Computed values

antipolar orthorhombic Pbca Hf₀.₅Zr₀.₅O₂ with an yttrium cation fraction of 6.25% and a compensating oxygen-vacancy concentration of 1.56% of O sites, coherent with the (111) plane of the polar phase at +3% biaxial strain, in its own most stable orientation, one SQS supercell (Hf₁₅Zr₁₅Y₂O₆₃)
functional: r2SCAN+rVV10
remark: not checked against measurements
smallest pseudocubic lattice constant: 5.106 Å
intermediate edge length of the pseudocubic cell: 5.152 Å
longest pseudocubic lattice constant: 5.304 Å

HfO₂:La,Sc (P21/c monoclinic), La on 6.25% and Sc on 6.25% of cation sites, compensating vacancies on 3.12% of O sites, stress-free, Hf₂₈La₂Sc₂O₆₂ SQS supercell, one configuration
functional: r²SCAN
remark: not checked against measurements
smallest pseudocubic lattice constant: 5.153 Å
intermediate edge length of the pseudocubic cell: 5.203 Å
longest pseudocubic lattice constant: 5.299 Å

Ti-doped m-HfO₂ (P21/c), 3.12 cat% Ti, stress-free, Hf₃₁TiO₆₄ SQS supercell, one configuration
functional: r2SCAN+rVV10
remark: not checked against measurements
smallest pseudocubic lattice constant: 5.081 Å
intermediate edge length of the pseudocubic cell: 5.175 Å
longest pseudocubic lattice constant: 5.256 Å

P21/c monoclinic phase of HfO₂ with Ba dopants at 3.12% of cation sites and charge-neutralizing O vacancies at 1.56% of sites, coherent with the (111) plane of the polar phase at +3% biaxial strain, in its own most stable orientation, one SQS supercell (Hf₃₁BaO₆₃)
functional: r²SCAN
remark: not checked against measurements
smallest pseudocubic lattice constant: 4.988 Å
intermediate edge length of the pseudocubic cell: 5.170 Å
longest pseudocubic lattice constant: 5.339 Å